Computed values

Task: estimate the r2SCAN result for MnAgTe2 in R-3m, #166.
Answer: net magnetization 0.48 T and P(E_F) 87 %

Q: What does r2SCAN+U+rVV10 give for Mn3Na6Cl14 in P3, #143?
A: The net magnetization is 0.27 T.

Task: estimate the r2SCAN result for SrLa(AsO4)2 in I-4.
Answer: net magnetization 0.071 T and P(E_F) -100 %

Q: What does r2SCAN+U give for AgMn2SnCl8 in P2/m?
A: The net magnetization is 0.36 T and the P(E_F) is -10 %.

Task: estimate the r2SCAN result for Co8Zr3Sc in R3m, #160.
Answer: net magnetization 0.54 T and P(E_F) 1 %

Task: estimate the r2SCAN result for CuEuSF in P4/nmm, #129.
Answer: net magnetization 1.25 T

Task: estimate the r2SCAN+rVV10 result for CeTeSe in Immm, #71.
Answer: net magnetization 0.10 T and P(E_F) 94 %

Q: What does r2SCAN+U give for Co2CrTi3P6O24 in R3, #146?
A: The net magnetization is 0.27 T.

Q: What does r2SCAN+rVV10 give for Os2O3F7 in P21/c, #14?
A: The net magnetization is 0.11 T.

Q: What does r2SCAN give for PtNi4V in P21/m, #11?
A: The net magnetization is 0.22 T and the P(E_F) is -32 %.

Task: estimate the r2SCAN result for Fe5MnSc2B2 in P4/mbm, #127.
Answer: net magnetization 1.16 T and P(E_F) -44 %

Q: What does r2SCAN+U give for CrBiSr2O6 in C2/m, #12?
A: The net magnetization is 0.27 T.

Q: What does r2SCAN+U give for TaCrAlO6 in P42nm, #102?
A: The net magnetization is 0.26 T.

Q: What does r2SCAN give for MgCa3Ba6 in P21/m, #11?
A: The net magnetization is 0.006 T and the P(E_F) is -10 %.

Task: estimate the r2SCAN result for AgNi4Mg in F-43m, #216.
Answer: net magnetization 0.26 T and P(E_F) -37 %

Task: estimate the r2SCAN result for CoMn3 in P4/mmm, #123.
Answer: net magnetization 1.06 T and P(E_F) 6 %

Task: estimate the r2SCAN+rVV10 result for PuK2SbTe4 in P2/m, #10.
Answer: net magnetization 0.20 T

Q: What does r2SCAN give for Ga2CuMn in P4/mmm, #123?
A: The net magnetization is 0.66 T and the P(E_F) is -15 %.

Task: estimate the r2SCAN result for GaPd2Gd in Pnma, #62.
Answer: net magnetization 1.16 T and P(E_F) -2 %

Q: What does r2SCAN give for 4H-RhBaO3?
A: The net magnetization is 0.17 T and the P(E_F) is -98 %.

Q: What does r2SCAN give for CoNi2Ge in I4/mmm, #139?
A: The net magnetization is 0.53 T and the P(E_F) is -69 %.

Q: What does r2SCAN give for MgScY in Cmcm, #63?
A: The net magnetization is 0.16 T and the P(E_F) is -8 %.

Q: What does r2SCAN give for GaPtNi2 in P4/mmm, #123?
A: The net magnetization is 0.22 T and the P(E_F) is -55 %.

Q: What does r2SCAN give for Mn2Ni9Al in P4/mmm?
A: The net magnetization is 1.04 T and the P(E_F) is -22 %.